{"compound": "SiO₂ on Si₀.₇₅Ge₀.₂₅(110) pseudomorphic to Si", "system": "O atom (bonded to 2 Si at 1.60 to 1.67 Å with an angle of 140°; 3.3 Å from the defect's centre; 0.4 Å into the amorphous SiO2 from the interface) at a Si dangling bond (backed by three Si, a centre of the Pb family) (charge -1; 0.6 Å into the Si0.75Ge0.25 from the interface) in a stack", "method": "HSE06 hybrid DFT", "remark": "one small model of the interface", "ground-state IAO charge of O [e]": -0.90}
{"compound": "amorphous HfO₂ film on amorphous InGaZn₄O₇", "system": "O atom (bonded to 1 Ga at 1.84 Å and 3 Zn at 2.01 to 2.13 Å; 3.0 Å from the defect's centre; 4.0 Å into the amorphous InGaZn4O7 from the interface) at an O vacancy with added 2 F (charge 0; 1.3 Å into the amorphous InGaZn4O7 from the interface) in a stack", "method": "HSE06 hybrid DFT", "remark": "one small model of the interface", "ground-state IAO charge of O [e]": -1.15}
{"compound": "Al2O3 on Ga-terminated GaSb(001)", "system": "O atom (bonded to 3 Al at 1.71 to 1.89 Å; 1.8 Å into the amorphous Al2O3 from the interface) in a stack", "method": "HSE06 hybrid DFT", "remark": "one small model of the interface", "ground-state IAO charge of O [e]": -0.89}
{"compound": "amorphous Hf0.5Zr0.5O2 on amorphous SiO2", "system": "O atom (bonded to 3 Zr at 2.06 to 2.13 Å; 3.1 Å from the defect's centre; 5.5 Å into the amorphous Hf0.5Zr0.5O2 from the interface) at interstitial H (charge -2; spin moment 1 μB; 4.5 Å into the amorphous Hf0.5Zr0.5O2 from the interface) in a stack", "method": "HSE06 hybrid DFT", "remark": "one small model of the interface; includes a wider rearrangement of the stack", "ground-state IAO charge of O [e]": -0.76}
{"compound": "amorphous Al₂O₃ film on amorphous InGa₃Zn₂O₈", "system": "O atom (bonded to 3 Al at 1.76 to 2.09 Å; 2.2 Å from the defect's centre; 3.4 Å into the amorphous Al2O3 from the interface) at an O vacancy (charge 0; 1.2 Å into the amorphous Al2O3 from the interface) in a stack", "method": "HSE06 hybrid DFT", "remark": "one small model of the interface; includes a wider rearrangement of the stack; atoms move off their sites", "ground-state IAO charge of O [e]": -0.90}
{"compound": "SiO₂/4H-SiC(11̄00)", "system": "O atom (bonded to 3 Si at 1.72 to 1.84 Å; 4.8 Å from the defect's centre; 5.9 Å into the amorphous SiO2 from the other interface) at an O vacancy (charge +2; 4.6 Å into the amorphous SiO2 from the interface) in a stack", "method": "HSE06 hybrid DFT", "remark": "one small model of the interface; atoms move off their sites", "ground-state IAO charge of O [e]": -0.86}
{"compound": "HfO2 on Si(001)", "system": "O atom (bonded to 3 Hf at 2.02 to 2.15 Å; 2.5 Å from the defect's centre; 3.8 Å into the amorphous HfO2 from the interface) at an O vacancy (charge +2; 3.2 Å into the amorphous HfO2 from the interface) in a stack", "method": "HSE06 hybrid DFT", "remark": "one small model of the interface", "ground-state IAO charge of O [e]": -0.75}
{"compound": "amorphous SiO₂ film on amorphous InGaZnO₄", "system": "O atom (bonded to 2 Zn at 1.98 to 2.00 Å and 2 In at 2.19 Å; 2.7 Å from the defect's centre; 6.4 Å into the amorphous InGaZnO4 from the interface) at interstitial O (charge -2; 4.4 Å into the amorphous InGaZnO4 from the interface) in a stack", "method": "HSE06 hybrid DFT", "remark": "one small model of the interface; atoms move off their sites", "ground-state IAO charge of O [e]": -1.12}
{"compound": "Hf₀.₅Zr₀.₅O₂-on-SiO₂ dielectric stack on the (001) surface of silicon", "system": "O atom (bonded to 1 Si at 1.65 Å, 1 Hf at 2.08 Å and 1 Zr at 2.33 Å; 2.2 Å from the defect's centre; 0.3 Å into the amorphous SiO2 from the SiO2/Hf0.5Zr0.5O2 interface nearest the channel's lower face) at an O vacancy (charge +1; spin moment 1 μB; 0.1 Å into the amorphous SiO2 from the SiO2/Hf0.5Zr0.5O2 interface nearest the channel's lower face) in a stack", "method": "HSE06 hybrid DFT", "remark": "one small model of the interface", "ground-state IAO charge of O [e]": -0.85}
{"compound": "Si₃N₄ capped with SiO₂", "system": "O atom (bonded to 2 Si at 1.61 Å with an angle of 150°; 4.3 Å from the defect's centre; 3.8 Å into the amorphous SiO2 from the interface) at a Si dangling bond (backed by two N and one O) with added O (charge 0; spin moment 1 μB; at the interface) in a stack", "method": "HSE06 hybrid DFT", "remark": "one small model of the interface; a lower structure may be missing", "ground-state IAO charge of O [e]": -0.91}
{"compound": "amorphous HfO2 on amorphous InGaZnO4", "system": "O atom (bonded to 1 O at 1.30 Å and 1 Hf at 2.31 Å with an angle of 112°; 1.7 Å from the defect's centre; 1.2 Å into the amorphous InGaZnO4 from the interface) at a Ga vacancy with added 2 H (charge +2; spin moment 1 μB; 2.3 Å into the amorphous InGaZnO4 from the interface) in a stack", "method": "HSE06 hybrid DFT", "remark": "one small model of the interface; includes a wider rearrangement of the stack; atoms move off their sites", "ground-state IAO charge of O [e]": -0.22}
{"compound": "HfO₂/SiO₂/strained-Si₀.₅Ge₀.₅(001) stack (Si in-plane lattice parameter)", "system": "O atom (bonded to 1 Si at 1.56 Å and 1 Hf at 2.01 Å with an angle of 126°; 0.1 Å into the amorphous HfO2 from the SiO2/HfO2 interface nearest the channel's upper face) in a stack", "method": "HSE06 hybrid DFT", "remark": "one small model of the interface; the alloy is an ordered stand-in", "ground-state IAO charge of O [e]": -0.86}
{"compound": "Si₄O₅N₂ on (001)-oriented Si", "system": "O atom (bonded to 2 Si at 1.65 to 1.67 Å with an angle of 170°; 1.4 Å from the defect's centre; 2.5 Å into the amorphous Si4O5N2 from the interface) at an O vacancy with added F (charge 0; spin moment 1 μB; 2.1 Å into the amorphous Si4O5N2 from the interface) in a stack", "method": "HSE06 hybrid DFT", "remark": "one small model of the interface", "ground-state IAO charge of O [e]": -0.89}
{"compound": "amorphous ZrO₂ film on amorphous Al₂O₃", "system": "O atom (bonded to 3 Al at 1.73 to 1.83 Å; 4.3 Å from the defect's centre; 3.1 Å into the amorphous Al2O3 from the interface) at an O vacancy (charge 0; 0.5 Å into the amorphous Al2O3 from the interface) in a stack", "method": "HSE06 hybrid DFT", "remark": "one small model of the interface", "ground-state IAO charge of O [e]": -0.92}
{"compound": "Al₂O₃-covered Al₀.₂₅Ga₀.₇₅N(0001)", "system": "O atom (bonded to 2 Al at 1.82 to 1.83 Å and 1 Ga at 1.95 Å; 2.5 Å from the defect's centre; 1.0 Å into the amorphous Al2O3 from the interface at the Ga face (0001) of Al0.25Ga0.75N) at an O vacancy (charge +1; spin moment 1 μB; 3.0 Å into the amorphous Al2O3 from the interface at the Ga face (0001) of Al0.25Ga0.75N) in a stack", "method": "HSE06 hybrid DFT", "remark": "one small model of the interface; the glass has partly ordered", "ground-state IAO charge of O [e]": -0.84}
{"compound": "Al₂O₃-covered GaN(0001)", "system": "O atom (bonded to 3 Al at 1.79 to 1.85 Å; 2.6 Å from the defect's centre; 1.1 Å into the amorphous Al2O3 from the interface at the N face (000-1) of GaN) at an N vacancy (charge +1; 0.9 Å into the GaN from the interface at the N face (000-1) of GaN) in a stack", "method": "HSE06 hybrid DFT", "remark": "one small model of the interface; the glass has partly ordered", "ground-state IAO charge of O [e]": -0.88}
{"compound": "amorphous Al2O3 on amorphous SiO2", "system": "O atom (bonded to 3 Al at 1.80 to 2.09 Å; 3.9 Å from the defect's centre; 2.7 Å into the amorphous Al2O3 from the interface) at interstitial H (charge +1; 0.1 Å into the amorphous Al2O3 from the interface) in a stack", "method": "HSE06 hybrid DFT", "remark": "one small model of the interface; includes a wider rearrangement of the stack", "ground-state IAO charge of O [e]": -0.90}
{"compound": "amorphous HfO2 on amorphous In2O3", "system": "O atom (bonded to 3 In at 2.03 to 2.16 Å; 3.0 Å from the defect's centre; 4.2 Å into the amorphous In2O3 from the interface) at an O vacancy (charge 0; 1.3 Å into the amorphous In2O3 from the interface) in a stack", "method": "HSE06 hybrid DFT", "remark": "one small model of the interface", "ground-state IAO charge of O [e]": -0.84}
{"compound": "non-crystalline HfO₂ on top of a single WS₂ monolayer", "system": "O atom (bonded to 2 Hf at 1.94 to 1.99 Å with an angle of 107°; 2.5 Å from the defect's centre; 1.1 Å into the amorphous HfO2 from the interface) at an O vacancy (charge 0; 3.2 Å into the amorphous HfO2 from the interface) in a stack", "method": "HSE06 on HSE06+D3(BJ) geometries", "remark": "one small model of the interface", "ground-state IAO charge of O [e]": -0.75}